- Ir8Nb (I4/mmm, #139): SevenNet-0 (machine-learned potential) G_VRH 63.83 GPa, VRH-averaged elastic modulus E 179.7 GPa, C11 429.8 GPa, C12 251.2 GPa, C13 288.8 GPa, C33 388.8 GPa
- ZnFe2Mn (P4/mmm, #123): SevenNet-0 (machine-learned potential) G_VRH 65.73 GPa, VRH-averaged elastic modulus E 171.9 GPa, ω_max(Γ) of the simulation cell 265.4 cm⁻¹, Hill-averaged Poisson ratio 0.308, speed of sound (longitudinal, polycrystalline) 5.369 km/s, isotropic aggregate VS 2.829 km/s